First-principles data

When NaH (Fm-3m) is measured, the density is 1.38 g/cm³ (rock salt, direct determination) and the cohesive energy is 91.7 kcal/mol (atomization energy per formula unit). When NaH (Fm-3m) is calculated with r²SCAN, the density is 1.45 g/cm³, the energy above competing phases is -288 meV/atom and the cohesive energy is 1.99 eV/atom.